Calculated properties

When an O atom (bonded to 2 Ga and 1 Zn; 2.93 Å from the defect) at interstitial H (charge -1; as H on metal; nearest metals Zn at 1.8 Å, In at 1.9 Å, Zn at 2.9 Å, Ga at 3.0 Å and Zn at 3.2 Å) in amorphous indium gallium zinc oxide with an atomic ratio of In:Ga:Zn = 1:1:2 is calculated with HSE06 on r2SCAN geometries (remark: such values missed their lab check; a learned potential made the glass; usually not the lowest form at this charge), the C_Q(¹⁷O) is 5.02 MHz.
We ran r2SCAN ΔSCF on HSE06 geometries on an N atom (bonded to 1 H at 1.01 Å and 2 Si at 1.71 to 1.73 Å; 4.6 Å into the amorphous Si4O5N2 from the interface) in a stack of Si<sub>4</sub>O<sub>5</sub>N<sub>2</sub>-on-silicon system with (001) substrate orientation (remark: atoms' shifts narrowly missed their lab check; one small model of the interface) and found that its N 1s XPS peak shift towards higher binding energy from the average position inside the amorphous Si<sub>4</sub>O<sub>5</sub>N<sub>2</sub> is 0.52 eV.
We ran HSE06 ΔSCF on r2SCAN+rVV10 geometries on an N atom (in C6H6N; bonded to H and C, and to Ga of the surface) of the adsorbed product of the step OH* + aniline → NHPh* + H2O on hydroxylated (010) face of beta-Ga<sub>2</sub>O<sub>3</sub> bearing 5.8 terminal and 5.8 bridging OH groups per square nanometer (adsorbed at an areal density of 0.73/nm²) (remark: not checked against measurements; the product may have lower forms) and found that its N 1s BE shift (ref. N bonded to 2 H and C in PhNH2 gas) is -2.89 eV.
We ran rev-vdW-DF2 on ZnO* on Mo(110) (remark: some starts fell apart, so it may be short-lived) and found that its net Bader charge of the adsorbate is -0.70 e, its adsorbate-induced work function change, one adsorbate per 1.12 nm² is -0.07 eV and its largest harmonic frequency of the adsorbed species is 675 1/cm.
We ran r²SCAN on an O atom (bonded to 3 In and 1 Zn; 3.93 Å from the defect) at an O vacancy holding one H (charge +1; as H on metal; the missing O was bonded to 4 In; nearest metals In at 2.1 Å, In at 2.3 Å, In at 2.3 Å, In at 2.5 Å and Ga at 3.5 Å) in amorphous indium gallium zinc oxide with an atomic ratio of In:Ga:Zn = 3:1:2 (remark: not checked against measurements; a learned potential made the glass; without the cell's charged background, about 0.2 eV higher per unit of positive charge; with the core hole its sign may differ) and found that its initial-state O 1s core-level binding energy shift relative to the O average in the defect-free film is -0.18 eV and its initial-state oxygen 1s core-electron binding energy minus that of the same atom without the defect is -0.03 eV.
When an extra Ta atom in amorphous TiN (relaxed from the largest voids, mean over sites) is calculated with RPBE on r2SCAN geometries (remark: the same calculation in r2SCAN missed its lab check; a learned potential made the glass; a lower path may be missing; single hops understate the barrier to diffusion), the lowest barrier for a single hop is 1.89 eV and the saddle-point energy of the lowest-barrier hop relative to bulk Ta is 1.94 eV.
We ran harmonic transition-state theory on r2SCAN+rVV10//rev-vdW-DF2 on SiH<sub>3</sub>CH<sub>3</sub>* → SiH<sub>2</sub>CH<sub>3</sub>* + H* on F-precovered, Si-terminated tetragonal MoSi<sub>2</sub>(112) (14.5 F/nm²) (simulation cell of 1.24 nm² in the surface plane) (remark: the same calculation in rev-vdW-DF2 missed its lab check on clean surfaces' barriers; the layer has a lower arrangement that the search missed; the surface itself rearranges; the layer rearranges into a higher form than its reference, and a lower one may exist; may include a further rebuilding of the surface) and found that its decadic logarithm of the reactive sticking coefficient at 300 °C in the absence of blocking by the layer is -8.0.
When the reaction NH3(g) + CH3* → NH2* + CH4(g) (exchange with a surface group; the molecule's H atom bonds to the surface group's C atom, and the rest of the molecule stays on the surface) at a surface Ga atom on GaN (11-20) surface, otherwise clean (H adsorbed on a neighbouring N atom, 1.14 nm² slab cell) is calculated with ωB97M-V//r2SCAN+rVV10 (remark: not checked against measurements), the E<sub>ads</sub> before reaction (negative = bound) is -1.79 eV and the reaction energy ΔE, separated reactants → separated products is 0.27 eV.
When an O atom (bonded to 1 In, 1 Ga and 1 Zn; to 2 In, 1 Ga and 1 Zn without the defect; 3.29 Å from the defect) at an O vacancy holding two H (charge 0; as two H on metals; the missing O was bonded to 2 In and 2 Zn; nearest metals Zn at 1.8 Å, Zn at 2.0 Å, In at 2.2 Å, Ga at 3.4 Å and Ga at 3.5 Å) in amorphous InGaZnO4 (cooled at 270 K/ps) is calculated with HSE06 on r2SCAN geometries (remark: such values missed their lab check; a learned potential made the glass; includes a lasting rearrangement of the glass), the C_Q(¹⁷O) is 4.60 MHz.
We ran harmonic transition-state theory on RPBE//rev-vdW-DF2 on the reaction CuH* → Cu* + H* on Cu(111) and found that its log10 k<sub>f</sub>(200 °C) in s⁻¹ is 12.1, its log10 k<sub>f</sub>(300 °C) in s⁻¹ is 12.2, its log10 k<sub>f</sub>(400 °C) in s⁻¹ is 12.2 and its log10(k<sub>rev</sub>/s⁻¹) at 300 °C, per site at unit coverages is 10.3.
When Rh(acac)(cod) adsorbed on Rh(111) precovered with 5.7 NH per nm² (1.57 nm² cell, acac: acetylacetonate, cod: 1,5-cyclooctadiene) is calculated with optB88-vdW//rev-vdW-DF2 (remark: the same calculation in rev-vdW-DF2 missed its lab check on clean surfaces), the ΔE<sub>ads</sub> (negative for stable adsorption) is -1.59 eV.
We ran HSE06 on Ta<sub>Bi</sub> in BiSbTe<sub>3</sub> in No. 10 (chemically ordered alloy) (remark: an unsure finite-size correction; spin-orbit coupling matters here, and is left out; less sure for a partly filled d or f shell; a charge may not be stable; this method missed its lab check) and found that its transition level ε(+/2+) measured from the VBM is 0.40 eV, its transition level ε(+/2+) measured down from the CBM is 0.22 eV, its transition level ε(0/+) measured from the VBM is 0.49 eV and its transition level ε(0/+) measured down from the CBM is 0.13 eV.